Computed values

Compound & Space group & Method & Remark & Ionization potential (IP) [eV] \\
\hline
SrBrF$_{5}$(1 0 $\bar{1}$) slab & P2$_{1}$/m & r2SCAN & - & 8.38 \\
CdSb$_{2}$(1 0 0) slab & P2$_{1}$/c & r2SCAN+rVV10 & - & 4.44 \\
LiZr$_{3}$TaN$_{6}$(0 1 0) slab & Fdd2 & r2SCAN & - & 4.52 \\
2H delafossite copper aluminum oxide(10$\bar{1}$0) slab & - & r2SCAN & - & 4.82 \\
MgAl$_{3}$GeN$_{5}$(1 0 $\bar{2}$) slab & P2$_{1}$ & r2SCAN & - & 5.13 \\
Li$_{3}$InP$_{2}$(1 0 2) slab & P4$_{2}$/nmc & r2SCAN & - & 3.81 \\
Cs$_{2}$CdGeTe$_{4}$(0 0 1) slab & C2/c & r2SCAN+rVV10 & - & 4.10 \\
orthoferrite SmFeO$_{3}$(1 2 1) slab & - & r2SCAN+U & 4f levels left out & 5.86 \\